Crystal; Space group; Functional; Result; observed
lanthanum palladium iridium oxide LaPdIrO₆; P3̄1c, no. 163; r2SCAN shifted to the HSE06 gap; "refractive index at 589 nm (across c) 3.14; refractive index at 589 nm (along c) 2.47"; -
mercury gallium aluminum sulfide HgGaAlS₄; I4̄, no. 82; r2SCAN shifted to the HSE06 gap; "refractive index at 589 nm (across c) 2.52; refractive index at 589 nm (along c) 2.47"; -
BaCuP; P-6m2; r2SCAN shifted to the HSE06 gap; "refractive index at 589 nm (across c) 5.50; refractive index at 589 nm (along c) 4.48"; -
CsTmO2; R-3m; r2SCAN shifted to the HSE06 gap; "refractive index at 589 nm (across c) 1.96; refractive index at 589 nm (along c) 1.91"; -
Ca₃Be₆(B₃O₁₀)(BO₃)₂F; P6₃/m, no. 176; r2SCAN shifted to the HSE06 gap; "refractive index at 589 nm (across c) 1.68; refractive index at 589 nm (along c) 1.65"; -
LaZn3As3; Pnma; r2SCAN shifted to the HSE06 gap; "refractive index at 589 nm (along a) 4.94; refractive index at 589 nm (along b) 4.54; refractive index at 589 nm (along c) 4.56"; -
ZrTiO4; I41md; r2SCAN shifted to the HSE06 gap; "refractive index at 589 nm (across c) 2.27; refractive index at 589 nm (along c) 2.42"; ZrTiO4 (Pbcn): refractive index = 2.2 (film, at 500 nm)
cesium sodium iodide CsNa₂I₃; Immm, no. 71; r2SCAN+rVV10 shifted to the HSE06 gap; "refractive index at 589 nm (along a) 1.80; refractive index at 589 nm (along b) 1.81; refractive index at 589 nm (along c) 1.81"; -
NiSO₄·H₂O; C2/c, no. 15; r2SCAN+U shifted to the HSE06 gap; "refractive index at 589 nm (at 51° from c) 1.64; refractive index at 589 nm (along b) 1.66; refractive index at 589 nm (at 24° from a) 1.70"; -
α-LiNbWO₆; -; r2SCAN shifted to the HSE06 gap; "refractive index at 589 nm (across c) 2.34; refractive index at 589 nm (along c) 2.27"; -
CoSeO₃·H₂O; P2₁/c, no. 14; r2SCAN+U+rVV10 shifted to the HSE06 gap; "refractive index at 589 nm (along b) 1.76; refractive index at 589 nm (at 54° from c) 1.86; refractive index at 589 nm (at 14° from a) 1.92"; -
(C6H12N10)Cl2; P-1; r2SCAN+rVV10 shifted to the HSE06 gap; "refractive index at 589 nm (at 37° from b) 1.57; refractive index at 589 nm (at 9° from c) 1.82; refractive index at 589 nm (at 29° from a) 2.28"; -
silver copper cadmium bromide Ag₂CuCdBr₆; P1, no. 1; r2SCAN+rVV10 shifted to the HSE06 gap; "refractive index at 589 nm (at 29° from a) 1.85; refractive index at 589 nm (at 32° from c) 1.98; refractive index at 589 nm (at 53° from b) 2.10"; -
francium potassium hydride FrKH₄; P1, no. 1; r2SCAN shifted to the HSE06 gap; "refractive index at 589 nm (at 26° from c) 1.68; refractive index at 589 nm (at 40° from a) 1.70; refractive index at 589 nm (at 54° from b) 1.74"; -
LaNiIO6; P312; r2SCAN shifted to the HSE06 gap; "refractive index at 589 nm (across c) 1.96; refractive index at 589 nm (along c) 1.92"; -
RaAtF; P4/nmm, no. 129; r2SCAN shifted to the HSE06 gap + SOC; "refractive index at 589 nm (across c) 2.12; refractive index at 589 nm (along c) 2.10"; -
RbPbPaS4; Imma; r2SCAN+rVV10 shifted to the HSE06 gap; "refractive index at 589 nm (along a) 2.63; refractive index at 589 nm (along b) 2.59; refractive index at 589 nm (along c) 2.65"; -
AlSiPS; P3m1, no. 156; r2SCAN+rVV10 shifted to the HSE06 gap; "refractive index at 589 nm (across c) 2.94; refractive index at 589 nm (along c) 2.65"; -
zinc platinum plutonium oxide ZnPtPuO₆; P3̄1c, no. 163; r2SCAN shifted to the HSE06 gap; "refractive index at 589 nm (across c) 3.24; refractive index at 589 nm (along c) 2.49"; -
strontium zirconium oxide Sr₄Zr₄O₁₁; P1, no. 1; r2SCAN shifted to the HSE06 gap; "refractive index at 589 nm (at 40° from a) 1.62; refractive index at 589 nm (at 9° from c) 1.98; refractive index at 589 nm (at 41° from b) 2.31"; -
CoPdCl4; C2/c; r2SCAN+U+rVV10 shifted to the HSE06 gap; "refractive index at 589 nm (at 17° from c) 1.88; refractive index at 589 nm (along b) 2.13; refractive index at 589 nm (at 11° from a) 2.25"; -
C₆H₆KNaO₇; P1̄, no. 2; r2SCAN+rVV10 shifted to the HSE06 gap; "refractive index at 589 nm (at 19° from a) 1.53; refractive index at 589 nm (nearly perpendicular to the ac plane) 1.59; refractive index at 589 nm (at 32° from c) 1.61"; -
lithium copper neptunium sulfide LiCuNpS₃; Cmcm, no. 63; r2SCAN shifted to the HSE06 gap; "refractive index at 589 nm (along a) 3.70; refractive index at 589 nm (along b) 2.73; refractive index at 589 nm (along c) 3.36"; -
C₁₂H₁₆Cl₂N₄O₅; P1̄, no. 2; r2SCAN+rVV10 shifted to the HSE06 gap; "refractive index at 589 nm (at 39° from a) 1.53; refractive index at 589 nm (at 40° from c) 1.92; refractive index at 589 nm (at 50° from c) 2.01"; -
aluminum selenide AlSe₂; C2/m, no. 12; r2SCAN+rVV10 shifted to the HSE06 gap; "refractive index at 589 nm (at 29° from a) 2.67; refractive index at 589 nm (along b) 2.68; refractive index at 589 nm (at 40° from c) 3.26"; -
Cs₂Ba(O₂)₂; I4̄2d, no. 122; r2SCAN shifted to the HSE06 gap; "refractive index at 589 nm (across c) 1.73; refractive index at 589 nm (along c) 1.80"; -
CrPa(PO₄)₂; C2/m, no. 12; r2SCAN+U shifted to the HSE06 gap; "refractive index at 589 nm (at 63° from c) 1.75; refractive index at 589 nm (along b) 1.78; refractive index at 589 nm (at 21° from a) 1.84"; -
SrSn(AsO₄)₂; P3̄, no. 147; r2SCAN shifted to the HSE06 gap; "refractive index at 589 nm (across c) 1.78; refractive index at 589 nm (along c) 1.80"; -
C₁₀H₁₀F₂S₂; P1̄, no. 2; r2SCAN+rVV10 shifted to the HSE06 gap; "refractive index at 589 nm (at 52° from b) 1.71; refractive index at 589 nm (at 37° from a) 1.83; refractive index at 589 nm (at 40° from b) 1.92"; -
C6H5N5; P-1; r2SCAN+rVV10 shifted to the HSE06 gap; "refractive index at 589 nm (at 59° from b) 1.51; refractive index at 589 nm (at 34° from b) 1.92; refractive index at 589 nm (at 26° from c) 2.04"; -
WMo3Te2Se6; P-6m2; r2SCAN shifted to the HSE06 gap + SOC; "refractive index at 589 nm (across c) 4.70; refractive index at 589 nm (along c) 3.59"; -
lanthanum hafnium oxide La₂Hf₂O₇; Cmc2₁, no. 36; r2SCAN shifted to the HSE06 gap; "refractive index at 589 nm (along a) 2.05; refractive index at 589 nm (along b) 2.03; refractive index at 589 nm (along c) 2.03"; -